## Ba<sub>2</sub>CaS<sub>3</sub> (space group Immm, No. 71)
r2SCAN+rVV10 results
E<sub>form</sub>: -2.40 eV atom⁻¹

## PtCr2O8 (space group C2/m)
r2SCAN+rVV10 results
E<sub>form</sub>: -1.39 eV atom⁻¹